{"compound": "Ta2MoPd", "space_group": "P4/mmm", "system": "(110) surface plane, t_film = 6.9 Å", "method": "PET-OMat-S (machine-learned potential)", "surface energy [J/m2]": 2.15}
{"compound": "A-type gadolinium(III) oxide", "system": "(11-20) surface plane, t_film = 5.6 Å", "method": "PBEsol+SOC", "surface energy [J/m2]": 1.46}
{"compound": "CrB-type tantalum monoboride", "system": "(100) surface plane, t_film = 8.2 Å", "method": "PET-OMat-S (machine-learned potential)", "surface energy [J/m2]": 3.84}
{"compound": "Fe2CoNi2", "space_group": "R-3m", "system": "(10-11) surface plane, t_film = 4.3 Å", "method": "PBEsol", "surface energy [J/m2]": 2.74}
{"compound": "Mg3Y2Au4", "space_group": "P-3m1", "system": "(10-10) surface, 8.2 Å film", "method": "MS0", "remark": "doubtful: it includes the strain energy of another functional's geometry", "surface energy [J/m2]": 1.10}
{"compound": "dizirconium silicide (Zr2Si)", "space_group": "P-62m", "system": "(10-10) surface plane, t_film = 6.3 Å", "method": "r²SCAN+SOC", "remark": "doubtful: it includes the strain energy of another functional's geometry", "surface energy [J/m2]": 2.13}
{"compound": "CdAlSbS", "space_group": "R3m", "system": "(11-20) surface plane, t_film = 4.3 Å", "method": "PET-OMat-S (machine-learned potential)", "surface energy [J/m2]": 0.30}
{"compound": "Sc2GaAlN4", "space_group": "C2/m", "system": "(010) surface plane, t_film = 4.6 Å", "method": "r²SCAN+SOC", "remark": "doubtful: it includes the strain energy of another functional's geometry", "surface energy [J/m2]": 2.83}